{"formula": "Sc(CH₃CH(CH₂)CH₃)I2* + H* → ScI₂* + CH₃CH(CH₃)CH₃* on the Al/Sc-terminated Al₃Sc(111) surface", "xc": "RPBE//rev-vdW-DF2", "remark": "this method puts whole depositions too far uphill", "reaction energy (each species adsorbed separately) [eV]": -0.31}
{"formula": "the gas-phase dissociative ionization e⁻ + Sn(NMe2)3 → Sn(NMe2)2⁺ + NMe2 + 2 e⁻", "xc": "PBE0-D3(BJ)//ωB97X-D3(BJ)", "remark": "not checked against measurements", "thermochemical threshold energy at 0 K [eV]": 7.77}
{"formula": "second transition state in the aqueous cleavage of the Zr-N bond of ZrF3-NHZr(OH)3 (a cluster model of the oxidised surface of a nitride of Zr) by HF with H3O⁺", "case": "3 further explicit waters, etchant at 1 mol/L, its parts already together, a path on which the metal first binds the new group; at this point: Zr-N breaks and H transfer", "xc": "B3LYP-D4/C-PCM", "Zr-N distance (bond to the leaving group) [Å]": 3.402, "magnitude of the imaginary frequency [cm-1]": 31}
{"formula": "clean Pt(111) surface", "case": "one impact of a neutral 6.8 eV Xe atom, at peak projectile force in an impact at 30° to the surface normal on a slab at 0 K, incoming line at perpendicular distances of 1.38 and 1.12 Å from two uppermost Pt atoms", "xc": "r2SCAN molecular dynamics", "remark": "one trajectory, not a mean", "force on the projectile [eV/Å]": 12.4, "distance from the projectile to the nearest Pt atom [Å]": 2.15, "depth of the projectile (below the host's highest atom, negative above it) [Å]": -1.88, "kinetic energy of the projectile [eV]": 2.87}
{"formula": "zinc-blende cadmium sulfide", "sg": "No. 216", "case": "point defect Nᵢ", "xc": "DD-RSH-CAM", "remark": "a lower state may be missing; this method missed its lab check", "transition level above valence band (+1/0) [eV]": 1.85, "transition level below conduction band (+1/0) [eV]": 0.83}
{"formula": "Ge(100) (2×1) dimer surface, one OH and one H per dimer, OH on the same-side atom of successive dimers", "case": "reaction O-H* + BCl3 → O-BCl2* + HCl (first ligand exchange), surface cell area 1.28 nm²", "xc": "transition-state theory on RPBE//r2SCAN+rVV10", "remark": "r2SCAN+rVV10 missed its lab check on barriers", "log10 of the rate of crossing the barrier in s⁻¹ (from the gas at 1 Torr, per free site, 400 °C)": -4.6, "log10 of the rate constant of crossing the barrier in s⁻¹ (from the adsorbed state, 100 °C)": 0.4, "log10 of the rate constant of crossing the barrier in s⁻¹ (from the adsorbed state, 200 °C)": 3.2, "log10 of the rate constant of crossing the barrier in s⁻¹ (from the adsorbed state, 300 °C)": 5.0, "log10 of the rate constant of crossing the barrier in s⁻¹ (from the adsorbed state, 400 °C)": 6.2}
{"formula": "β-silicon nitride", "case": "point defect Cᵢ, Cs-symmetric defect, net charge -1", "xc": "r2SCAN meta-GGA", "bond length C-N (at the defect) [Å]": 1.479, "net spin moment [μB]": 1}
{"formula": "amorphous InGaZnO4 (cooled at 3 K/ps)", "case": "O atom (neighbours In at 2.05 Å (which has 6 O), In at 2.06 Å (6 O), In at 2.34 Å (6 O)), defect-free, quenched sample 4, 1 eV broadening, energy scale calibrated to ZnO's measured peak", "xc": "r2SCAN with half a core hole", "remark": "such values missed their lab check; a learned potential made the glass", "onset of the O K-edge absorption (where the cross-section reaches 0.25 Mb) [eV]": 531.14, "centroid of the O K-edge absorption (over 528 to 548 eV) [eV]": 538.18, "peak energy of the O K-edge absorption (1st of 2 peaks) [eV]": 532.9, "peak energy of the O K-edge absorption (2nd of 2 peaks) [eV]": 537.1}
{"formula": "O vacancy in the interfacial region between an amorphous Al₂O₃ film and the ZnO(112̄0) substrate", "case": "5.3 Å into the amorphous Al2O3 from interface 1, total charge +1, reaction: H in the O vacancy → the vacancy + H on a nearby anion", "xc": "HSE06 + transition-state theory with a kT/h prefactor", "remark": "one path at one site in one model; not checked against measurements", "log10 of the zero-point-corrected forward rate per second (at 125 °C)": -24.3, "log10 of the zero-point-corrected forward rate per second (at 400 °C)": -8.9}
{"formula": "otherwise clean Si(001)-2×1", "case": "reaction Ge2H5* → GeH2* + GeH3* (decomposition of an adsorbed fragment; the group's GeH3 moves to a surface Si atom that is bonded to its site, and its Ge atom bonds to a surface Si atom that is bonded to its site) at neighbouring atoms of two dimers in one row (Si-Ge2H5 and Si-H), 2.36 nm² cell", "xc": "r2SCAN+rVV10", "remark": "not checked against measurements; a state with two lone dangling bonds may have a lower, spin-polarized form", "reaction energy [eV]": -0.17}
{"formula": "the reaction acac* + O* → CH3C(O)CHC(CH2)O* + OH* on Co(0001)", "case": "acac: acetylacetonate", "xc": "RPBE//rev-vdW-DF2", "remark": "the barrier may be too low, as DFT didn't follow the whole path", "activation barrier from the separately adsorbed reactants [eV]": 1.11}
{"formula": "H adatom on Ir(211) precovered with 14.6 F atoms per nm²", "case": "1.09 nm² surface supercell", "xc": "r2SCAN+rVV10//rev-vdW-DF2", "remark": "the same calculation in rev-vdW-DF2 missed its lab check on clean surfaces; the layer has a lower arrangement that the search missed", "formation energy (against H2(g)) [eV]": -0.36, "change in adsorption energy from the clean surface (positive if weaker) [eV]": 0.56}
{"formula": "reaction RhCp(CO)2* → RhCp(CO)* + CO* on Rh(111) precovered with 1.3 (Cp) per nm²", "case": "1.57 nm² surface supercell", "xc": "harmonic transition-state theory on r2SCAN+rVV10//rev-vdW-DF2", "remark": "the same calculation in rev-vdW-DF2 missed its lab check on clean surfaces' barriers; it may split as it lands; the slab's lower magnetic state isn't used; may be too fast, as any rise to the separated fragments isn't counted", "log10 of the forward rate constant in s⁻¹ (200 °C)": 11.8, "log10 of the forward rate constant in s⁻¹ (300 °C)": 12.0, "log10 of the forward rate constant in s⁻¹ (400 °C)": 12.1}
{"formula": "non-crystalline In–Ga–Zn oxide with [In]:[Ga]:[Zn] = 1:3:2", "case": "Zn atom (bonded to 4 O; 2.35 Å from the defect) at interstitial H (charge +1; as a hydroxyl; nearest metals Zn at 2.2 Å, Zn at 2.4 Å, Ga at 2.4 Å, Zn at 2.5 Å and Zn at 2.5 Å)", "xc": "r2SCAN meta-GGA", "remark": "such values missed their lab check; a learned potential made the glass", "quadrupole coupling C_Q of ⁶⁷Zn [MHz]": -6.7, "field-gradient asymmetry η": 0.76}
{"formula": "clean Mo(110) surface", "case": "surface Mo atom (bonded to 10 Mo, and to 2 C of the adsorbate; 0.2 Å above the adsorbate-free surface's top heavy atom; one of 2 alike) beside intact adsorbed MgCp2, adsorbate coverage of 0.89 per nm²", "xc": "r2SCAN ΔSCF on r2SCAN+rVV10 geometries", "remark": "its lab check passed, but had no case like this; partly dissociated, with a bond stretched by over 18%", "core-level Mo 3d5/2 binding energy (from the Fermi level, calibrated to one measured line) [eV]": 227.83, "core-level Mo 3d5/2 binding-energy shift (relative to the substrate's own line) [eV]": -0.06, "initial-state part of the Mo 3d5/2 shift (relative to the substrate's own line) [eV]": 0.08, "final-state (screening) part of the Mo 3d5/2 shift (relative to the substrate's own line) [eV]": -0.14}
{"formula": "non-crystalline In–Ga–Zn oxide with [In]:[Ga]:[Zn] = 2:1:2", "case": "O atom (neighbours Ga at 1.85 Å (which has 4 O), Zn at 1.93 Å (4 O), Zn at 2.05 Å (4 O), Zn at 2.12 Å (4 O); 3.62 Å from the defect) at an O vacancy holding one H (charge +1; as H on metal; the missing O was bonded to 1 In, 1 Ga and 1 Zn; nearest metals Ga at 1.6 Å, Zn at 2.0 Å, In at 2.4 Å, Zn at 3.5 Å and Zn at 3.7 Å)", "xc": "r2SCAN ΔSCF", "remark": "not checked against measurements; a learned potential made the glass; without the cell's charged background, about 0.2 eV higher per unit of positive charge", "core-level O 1s binding-energy shift (relative to its element's mean in the defect-free film) [eV]": 0.88}